DFT results

trigonal C5GeSi5Sn [P3m1], at 10 GPa by DFT (PBEsol) → N(E) within ~0.4 eV of E_F 0.127 states/eV per atom
monoclinic Ge3Hf4Si [Pm] by WC → N(E) within ~0.4 eV of E_F 0.267 states/eV per atom
tetragonal Co6GaMo [P4/mmm] by HSE06 hybrid DFT → N(E) within ~0.4 eV of E_F 0.349 states/eV per atom, maximum zone-centre vibrational frequency of the computational cell 309.0 cm-1
monoclinic AlBiO2 [C2/m] by DFT-LDA → N(E) within ~0.4 eV of E_F 0.140 states/eV per atom
trigonal MoSe2Te6V3 [P3m1], constrained to the W3MoSe2Te6 lattice by SCAN → N(E) within ~0.4 eV of E_F 0.381 states/eV per atom, electron spin polarization in an energy window around E_F 13.46 %, largest single-site spin moment (m_max) 1.308 Bohr magnetons
tetragonal C2Cr4Ge3La2Si [I4mm] by MN15-L → N(E) within ~0.4 eV of E_F 0.495 states/eV per atom, electron spin polarization in an energy window around E_F 62.76 %, largest single-site spin moment (m_max) 2.722 Bohr magnetons
TaSn3S5Se3 [Pm] by vdW-DF-cx → N(E) within ~0.4 eV of E_F 0.200 states/eV per atom
WNb5C6 [P-6m2] by DFT (PBEsol) → N(E) within ~0.4 eV of E_F 0.680 states/eV per atom, Voigt–Reuss–Hill shear modulus 129.0 GPa, E_VRH 339.0 GPa, C11 510.8 GPa, C12 189.0 GPa, C13 153.2 GPa
trigonal C6Si5W [P3m1] by GFN1-xTB (tight binding) → N(E) within ~0.4 eV of E_F 0.206 states/eV per atom
ZrTaAu [P4/nmm] by r2SCAN+SOC → N(E) within ~0.4 eV of E_F 0.779 states/eV per atom
GeSn2 [P3m1], +1.5% uniaxial strain along [0001] by r2SCAN meta-GGA → N(E) within ~0.4 eV of E_F 0.119 states/eV per atom, elastic strain energy 1.801 meV per atom, stress along the uniaxial loading direction (positive for tension) 1.287 GPa
orthorhombic silicon [Cmmm] by DFT-LDA → N(E) within ~0.4 eV of E_F 0.357 states/eV per atom, maximum zone-centre vibrational frequency of the computational cell 352.7 cm-1
tetragonal Ir5Ni [P4/mmm] by r2SCAN+rVV10 → N(E) within ~0.4 eV of E_F 0.987 states/eV per atom
paramontroseite vanadium dioxide, +5.4% [001]/[100] shear strain by BEEF-vdW → N(E) within ~0.4 eV of E_F 0.534 states/eV per atom, electron spin polarization in an energy window around E_F 96.87 %, largest single-site spin moment (m_max) 1.077 Bohr magnetons, elastic strain energy 4.524 meV per atom, shear stress component 2.399 GPa
CrWCl4F2 [P-1] by r2SCAN meta-GGA → N(E) within ~0.4 eV of E_F 0.414 states/eV per atom, electron spin polarization in an energy window around E_F -26.04 %, largest single-site spin moment (m_max) 3.353 Bohr magnetons
orthorhombic Pd3Sc2Zr [Immm] by DFT (PBEsol) → N(E) within ~0.4 eV of E_F 0.612 states/eV per atom, maximum zone-centre vibrational frequency of the computational cell 228.8 cm-1
orthorhombic Ba2CuO3 [Immm] by r2SCAN meta-GGA → N(E) within ~0.4 eV of E_F 0.133 states/eV per atom, maximum zone-centre vibrational frequency of the computational cell 464.1 cm-1
K3RbF8 [Immm] by DFT (PBEsol) (remark: doubtful: the average over energy may be far from the value at the Fermi level itself, and can even change the other way) → N(E) within ~0.4 eV of E_F 0.892 states/eV per atom
monoclinic Cd2H8PdPt [C2/m] by HSE06 hybrid DFT → N(E) within ~0.4 eV of E_F 0.046 states/eV per atom
monoclinic BaHfPSb [Cm] by optPBE-vdW → N(E) within ~0.4 eV of E_F 0.287 states/eV per atom, enthalpy of mixing ΔH_mix from the R-3m end members BaHfP2 and BaHfSb2 34.70 meV per atom
rhombohedral N3V2Zr [R32], constrained to the ZrNb2N3 lattice by DFT (PBEsol) → N(E) within ~0.4 eV of E_F 0.519 states/eV per atom, electron spin polarization in an energy window around E_F -6.88 %, largest single-site spin moment (m_max) 0.901 Bohr magnetons
monoclinic Al3Ca3CoCu2Sr3 [Cm], at 2 GPa by r2SCAN+rVV10 → N(E) within ~0.4 eV of E_F 0.820 states/eV per atom
Ca2Co4B4ON [Cmmm] by BEEF-vdW → N(E) within ~0.4 eV of E_F 0.572 states/eV per atom
monoclinic HfNbSe8Zr2 [C2/m], biaxial ε_∥ = +2%, (100) plane by DFT-LDA → N(E) within ~0.4 eV of E_F 0.378 states/eV per atom
orthorhombic Ag10AuPt [Fmmm], biaxial ε_∥ = +1.5%, (100) plane by DFT (PBEsol) → N(E) within ~0.4 eV of E_F 0.284 states/eV per atom, elastic strain energy 4.340 meV per atom, mean in-plane normal stress in the tension-positive convention 2.868 GPa
orthorhombic Au3Pd [Fmmm] by HISS → N(E) within ~0.4 eV of E_F 0.217 states/eV per atom
triclinic Fe4GaZn [P-1] by HSEsol → N(E) within ~0.4 eV of E_F 0.368 states/eV per atom, electron spin polarization in an energy window around E_F -38.06 %, largest single-site spin moment (m_max) 2.837 Bohr magnetons
orthorhombic Ba2InNa [Immm] by DFT (PBEsol) → N(E) within ~0.4 eV of E_F 1.002 states/eV per atom
tetragonal CCo2NiSc [P4/mmm] by r2SCAN+rVV10 → N(E) within ~0.4 eV of E_F 0.628 states/eV per atom
orthorhombic Co6Ga3Nb2Ti [Immm] by DFT (PBEsol) → N(E) within ~0.4 eV of E_F 0.540 states/eV per atom, electron spin polarization in an energy window around E_F 34.41 %, Voigt–Reuss–Hill shear modulus 90.51 GPa, E_VRH 237.7 GPa, maximum zone-centre vibrational frequency of the computational cell 275.7 cm-1, largest single-site spin moment (m_max) 0.883 Bohr magnetons
tetragonal Al3GaN2P2 [I4/mmm] by HSE06 hybrid DFT → N(E) within ~0.4 eV of E_F 0.156 states/eV per atom, maximum zone-centre vibrational frequency of the computational cell 525.0 cm-1
rhombohedral Fe3Ge2Mo3 [R32] by r2SCAN+rVV10 → N(E) within ~0.4 eV of E_F 0.692 states/eV per atom, electron spin polarization in an energy window around E_F 5.98 %, largest single-site spin moment (m_max) 2.579 Bohr magnetons